Simulation summary

compound	symmetry	method	result
Se4SiSr2	Ama2, No. 40	r²SCAN and r²SCAN+rVV10	refractive indices for light polarised (along a) 2.261; refractive indices for light polarised (along b) 2.223; refractive indices for light polarised (along c) 2.286
ordered Mg0.5Zn0.5SiP2	I-4, No. 82	DFT (r2SCAN)	refractive indices for light polarised (across c) 2.931; refractive indices for light polarised (along c) 2.949
AlGaMgSe2Te2	C2, No. 5	r²SCAN and r²SCAN+rVV10	refractive indices for light polarised (at θ = 68° from z and φ = 0° from x) 2.485; refractive indices for light polarised (at θ = 22° from z and φ = 180° from x) 2.520; refractive indices for light polarised (along b) 2.525
SrSn3Se4	Pm	r²SCAN and r²SCAN+rVV10	refractive indices for light polarised (at θ = 5° from z and φ = 180° from x) 3.380; refractive indices for light polarised (at θ = 85° from z and φ = 0° from x) 3.673; refractive indices for light polarised (along b) 3.886
rubidium titanium fluoride (Rb2TiF6)	P63mc, No. 186	DFT (r2SCAN)	refractive indices for light polarised (across c) 1.489; refractive indices for light polarised (along c) 1.473
B2S2O9	C2	r²SCAN and r²SCAN+rVV10	refractive indices for light polarised (at θ = 9° from z and φ = 0° from x) 1.587; refractive indices for light polarised (along b) 1.617; refractive indices for light polarised (at θ = 81° from z and φ = 180° from x) 1.624
thallium copper tantalum sulfide (TlCu2TaS4)	Ama2, No. 40	DFT (r2SCAN)	refractive indices for light polarised (along a) 2.403; refractive indices for light polarised (along b) 2.401; refractive indices for light polarised (along c) 2.543
AgBS2	P21, No. 4	DFT (r2SCAN)	refractive indices for light polarised (at θ = 86° from z and φ = 0° from x) 2.275; refractive indices for light polarised (along b) 2.438; refractive indices for light polarised (at θ = 4° from z and φ = 180° from x) 2.659
GaPSe2S2	P222	DFT (r2SCAN)	refractive indices for light polarised (along a) 2.187; refractive indices for light polarised (along b) 2.263; refractive indices for light polarised (along c) 2.095
gallium telluride (Ga2Te3)	I41md, No. 109	r²SCAN and r²SCAN+rVV10	refractive indices for light polarised (across c) 2.727; refractive indices for light polarised (along c) 2.612
La4O4SSe2	Amm2, No. 38	DFT (r2SCAN)	refractive indices for light polarised (along a) 3.060; refractive indices for light polarised (along b) 2.287; refractive indices for light polarised (along c) 2.213
Ba2BiAlS5	Cmc21	DFT (r2SCAN)	refractive indices for light polarised (along a) 2.528; refractive indices for light polarised (along b) 2.382; refractive indices for light polarised (along c) 2.308
SrBiO2(NO3)	Cm	DFT (r2SCAN)	refractive indices for light polarised (at θ = 2° from z and φ = 0° from x) 1.789; refractive indices for light polarised (along b) 1.844; refractive indices for light polarised (at θ = 88° from z and φ = 180° from x) 1.924
ZnIn4P4S	R3m	r²SCAN and r²SCAN+rVV10	refractive indices for light polarised (across c) 2.961; refractive indices for light polarised (along c) 2.924
lead zirconium titanium oxide (Pb3Zr2TiO9)	P3m1, No. 156	DFT (r2SCAN)	refractive indices for light polarised (across c) 2.452; refractive indices for light polarised (along c) 2.368
AgGaSTe	Cc, No. 9	DFT (r2SCAN)	refractive indices for light polarised (at θ = 44° from z and φ = 180° from x) 2.796; refractive indices for light polarised (along b) 2.850; refractive indices for light polarised (at θ = 46° from z and φ = 0° from x) 2.882
KSr(BH4)3	Pna21	DFT (r2SCAN)	refractive indices for light polarised (along a) 1.572; refractive indices for light polarised (along b) 1.575; refractive indices for light polarised (along c) 1.569
C5H8LiNO4	P1, No. 1	r²SCAN and r²SCAN+rVV10	refractive indices for light polarised (at θ = 10° from z and φ = 21° from x) 1.537; refractive indices for light polarised (at θ = 85° from z and φ = −99° from x) 1.610; refractive indices for light polarised (at θ = 82° from z and φ = 170° from x) 1.631
Mo3S4Se2	P3m1, No. 156	DFT (r2SCAN)	refractive indices for light polarised (across c) 3.847; refractive indices for light polarised (along c) 2.312
FNSi	Pmn21, No. 31	DFT (r2SCAN)	refractive indices for light polarised (along a) 1.756; refractive indices for light polarised (along b) 1.563; refractive indices for light polarised (along c) 1.733
silver indium selenide (AgIn3Se5)	P1, No. 1	r²SCAN and r²SCAN+rVV10	refractive indices for light polarised (at θ = 13° from z and φ = 134° from x) 2.706; refractive indices for light polarised (at θ = 82° from z and φ = 5° from x) 2.748; refractive indices for light polarised (at θ = 80° from z and φ = −87° from x) 2.776
ordered CuIn0.5Al0.5S2	I-4, No. 82	DFT (r2SCAN)	refractive indices for light polarised (across c) 2.634; refractive indices for light polarised (along c) 2.621
ordered AgIn0.5Al0.5Te2	I-4, No. 82	DFT (r2SCAN)	refractive indices for light polarised (across c) 2.924; refractive indices for light polarised (along c) 2.925
F3GaH3N	Aem2, No. 39	r²SCAN and r²SCAN+rVV10	refractive indices for light polarised (along a) 1.507; refractive indices for light polarised (along b) 1.514; refractive indices for light polarised (along c) 1.515
gallium aluminum oxide (GaAlO3)	Pna21, No. 33	DFT (r2SCAN)	refractive indices for light polarised (along a) 1.864; refractive indices for light polarised (along b) 1.858; refractive indices for light polarised (along c) 1.833
BaOSb2Sr3	I4mm, No. 107	DFT (r2SCAN)	refractive indices for light polarised (across c) 2.753; refractive indices for light polarised (along c) 2.641
OPScSr	Pmc21, No. 26	DFT (r2SCAN)	refractive indices for light polarised (along a) 2.528; refractive indices for light polarised (along b) 2.215; refractive indices for light polarised (along c) 2.275
Ge2O7S	Pmn21, No. 31	DFT (r2SCAN)	refractive indices for light polarised (along a) 1.635; refractive indices for light polarised (along b) 1.561; refractive indices for light polarised (along c) 1.617
F3NbO	P212121, No. 19	DFT (r2SCAN)	refractive indices for light polarised (along a) 1.681; refractive indices for light polarised (along b) 1.856; refractive indices for light polarised (along c) 1.732
beryllium sulfide (BeS)	R3m, No. 160	DFT (r2SCAN)	refractive indices for light polarised (across c) 2.225; refractive indices for light polarised (along c) 2.225
GeMgO12S3	R3c, No. 161	DFT (r2SCAN)	refractive indices for light polarised (across c) 1.581; refractive indices for light polarised (along c) 1.588
Ba4OCl6	P63mc	DFT (r2SCAN)	refractive indices for light polarised (across c) 1.731; refractive indices for light polarised (along c) 1.735